First-principles data

crystal, space group, functional, average imaginary part of the interband relative permittivity (800–2500 nm)
HfPd2Zn, I4/mmm, r2SCAN meta-GGA, 31